Computed values

1. monoclinic CsTl2MoCl8 (space group #10): r²SCAN+U+rVV10 zz component of the Cs electric-field-gradient tensor in its principal axis system 4.55 ×10²¹ V/m², ηQ(Cs) 0.81, Cs quadrupolar coupling magnitude 0.378 MHz, highest NQR transition frequency for Cs 0.075 MHz, zz component of the Tl electric-field-gradient tensor in its principal axis system 10.3 ×10²¹ V/m², ηQ(Tl) 0.65
2. tetragonal TiFe12 (space group #139): r2SCAN zz component of the Ti electric-field-gradient tensor in its principal axis system -1.84 ×10²¹ V/m², ηQ(Ti) 0.00, Ti quadrupolar coupling magnitude 11.0 MHz, highest NQR transition frequency for Ti 2.35 MHz
3. tetragonal Ba2Sc2Sn2O (space group #139): r2SCAN zz component of the Ba electric-field-gradient tensor in its principal axis system 4.82 ×10²¹ V/m², ηQ(Ba) 0.00, Ba quadrupolar coupling magnitude 27.5 MHz, highest NQR transition frequency for Ba 13.8 MHz, zz component of the Sc electric-field-gradient tensor in its principal axis system 0.48 ×10²¹ V/m², ηQ(Sc) 0.84
4. hexagonal BaFe2H6 (space group #191): r2SCAN zz component of the Ba electric-field-gradient tensor in its principal axis system -4.95 ×10²¹ V/m², ηQ(Ba) 0.00, Ba quadrupolar coupling magnitude 28.2 MHz, highest NQR transition frequency for Ba 14.1 MHz, zz component of the Fe electric-field-gradient tensor in its principal axis system -2.20 ×10²¹ V/m², ηQ(Fe) 0.00